* monoclinic Mo₂TaTi₆ (C2/m): DFT (r2SCAN) electrons per atom (filled shells, Ti 3d) 2.9, band centre from the Fermi level (filled shells, Ti 3d) -1.23 eV, electrons per atom (filled shells, Ta 5d) 4.0, band centre from the Fermi level (filled shells, Ta 5d) -1.87 eV, electrons per atom (filled shells, Mo 4d) 5.6, band centre from the Fermi level (filled shells, Mo 4d) -1.80 eV
* rhombohedral Au₄P₁₀Pb (R3m): DFT (r2SCAN) hole mass (in the ab plane) 0.29 m_e, hole mass (along c) 0.54 m_e
* orthorhombic BaCaPb (Pnma): DFT (r2SCAN) computed least direct gap 0.55 eV, computed band gap with spin-orbit coupling 0.32 eV
* C11H12Cl3N2O2PS (P-1): r²SCAN+rVV10 electron effective mass 7.10 electron masses
* orthorhombic Al₃PtY (Pnma): DFT (r2SCAN) wavelength (dip in reflectance) 480 nm, reflectance (dip in reflectance) 45 %
* K2Tm(CO3)(PO4) (P21/m): DFT (r2SCAN) (remark: 4f levels left out) computed least direct gap 5.20 eV
* K2Cu2Te5 (Cmcm): hybrid DFT (HSE06) computed band gap 0.4 eV
* EuTiSiO5 (C2/c): DFT (r2SCAN) hole mass (at 7° from the normal to the bc plane) 9.3 m_e
* triclinic AuPd₈Si₂ (P1): DFT (r2SCAN) computed band gap 0.0 eV
* tetragonal ordered Zr₀.₅Ti₀.₅Ga₃ (P4/mmm): DFT (r2SCAN) absorption of a small sphere in water (400 to 700 nm) 14 μm²/μm³, absorption of a small sphere in water (700 to 1350 nm) 4.7 μm²/μm³
* PSeBr (P21/c): r²SCAN+rVV10 shifted to the HSE06 gap computed onset above band gap 0.20 eV, onset of direct absorption at 10 per μm 3.34 eV, direct absorption at 589 nm 0.00 per μm, efficiency of an ideal solar cell 0.5 μm thick by direct absorption 7.5 %
* monoclinic AlBeH₅ (C2/c): r²SCAN shifted to the HSE06 gap onset of direct absorption at 1 per μm 5.75 eV, computed onset above band gap 0.94 eV, onset of direct absorption at 10 per μm 6.65 eV, direct absorption at 589 nm 0.00 per μm, efficiency of an ideal solar cell 0.5 μm thick by direct absorption 0.0 %